Task: estimate the vdW-DF2 result for a (110) slab of AlCu2Au in Pmmm, No. 47 (slab thickness = 8.8 Å).
Answer: average DOS within approximately ±0.2 eV of the Fermi level 0.355 states/eV per atom

Q: What does r2SCAN give for a two-dimensional structure of ZrHf2Se3Te3 in Cm, No. 8 (2-layer slab)?
A: The work function φ is 4.97 eV.

Q: What does PBEsol give for the (110) surface of CoFe in Pm-3m (5.9 Å film)?
A: The average distance from each atom to its closest neighbor is 2.385 Å, the extent of the slab's atomic coordinates along the surface normal is 3.991 Å and the minimum interatomic distance is 2.347 Å.

Q: What does r2SCAN give for a (010) slab of Al3CoRhRu in Amm2, No. 38 (slab thickness = 6.2 Å)?
A: The γ_surf is 2.46 J/m².